Simulation summary

crystal  space group  method  result
La2Pd2SnP  P-6m2  r2SCAN meta-GGA  5d-projected local density of states at the Fermi level per eV per lanthanum atom 0.35; 4f-projected local density of states at the Fermi level per eV per lanthanum atom 0.046; 4d-projected local density of states at the Fermi level per eV per palladium atom 0.24; 5s-projected local density of states at the Fermi level per eV per tin atom 0.016; 5p-projected local density of states at the Fermi level per eV per tin atom 0.96; 3p-projected local density of states at the Fermi level per eV per phosphorus atom 0.066
GeKNpO₅  C2/c, monoclinic  r2SCAN meta-GGA  energy above the ground-state hull 46 meV per atom; E_coh 5.46 eV atom⁻¹; mass per unit volume 5.67 g/cm3; E_form (SOC) -2.564 eV atom⁻¹
AuGaSb  P-1  r2SCAN meta-GGA  resistivity–mean free path product along the worst axis 29.5 ×10⁻¹⁶ Ω m²
C10H12Br4N2Pb  C2/m  r2SCAN+rVV10  atomic volume 13.1 Å³/atom